| compound | space group | system | theory | result |
|---|---|---|---|---|
| WRe6Ru | P-6m2 | - | DFT-r2SCAN | volume 14.7 Å³/atom |
| K2Cu3Se3 | P4/nmm, tetragonal | - | r2SCAN+rVV10 | shear modulus 17 GPa; Young's modulus 44 GPa |
| Li2Ca5Si4S8(0001) | P-3m1, trigonal | - | r2SCAN+rVV10 | surface energy 0.27 J/m2 |
| SiP (silicon phosphide) | P42/m, tetragonal | (1 2 0) face | DFT-r2SCAN | surface energy 0.60 J/m2 |
| Ba2WO5 | Cmc21 | - | DD-RSH-CAM with spin-orbit coupling | calculated excess of the least direct gap over the band gap by DD-RSH-CAM 0.02 eV |
| HfTiCoCu | F-43m, cubic | - | DFT-r2SCAN | formation energy -0.22 eV/atom |
| ScRu2Ge2 | Pbcm, orthorhombic | - | DFT-r2SCAN | bulk modulus 179 GPa |
| Ti2Ta2O9(1 1 -2) | C2/m, monoclinic | - | DFT-r2SCAN | surface energy 0.85 J/m2 |
| Bi2SiO5 (bismuth metasilicate) | Cmc21, orthorhombic | - | DFT-HSE06 | magnetic moment 0.00 μB/atom |
| ScZr2N3 | P63/mmc, hexagonal | - | r2SCAN+rVV10 | ratio of the second-greatest to the greatest of the three principal plasma energies 0.79; share of sunlight that a flat surface absorbs 40 %; transmittance of daylight through a film 10 nm thick 63 %; plasmonic quality −ε1/ε2 at 633 nm 1.29; reflectance at 633 nm 68 %; contrast of the reflectance between polarisations at 633 nm 8 points |
| ScWMoB6 | R3m, rhombohedral | - | r2SCAN, with independent particles | film's extinction coefficient k at 193 nm 1.89; film's refractive index n at 193 nm 2.11; thickness for an optical density of 3 at 193 nm 55 nm |
| Bi2AlTe3 | P-3m1, trigonal | - | r2SCAN+D4 | calculated least direct gap 0.51 eV |
| BiNbO4 | C2/c | start: r²SCAN, carriers: holes | G₀W₀@r2SCAN | hole mass by G0W0, in the lightest direction 0.53 mₑ; hole mass by G0W0, in the heaviest direction 4.60 mₑ; assured density-of-states mass of the holes by G0W0 1.63 mₑ; complexity factor of the holes by G0W0 3.2; assured complexity factor of the holes by G0W0 3.0 |
| Cu3In | P63/mmc, hexagonal | - | r2SCAN+rVV10 | density 9.30 g/cm³; energy above competing phases 19 meV/atom; cohesive energy 3.78 eV/atom; states at Fermi level 0.32 per eV per atom |
| La3SnO | Pm-3m, cubic | - | r2SCAN+rVV10 | formation energy -1.72 eV/atom |
| RuBe3 | Pnma, orthorhombic | - | DFT-r2SCAN | magnetic moment 0.00 μB/atom |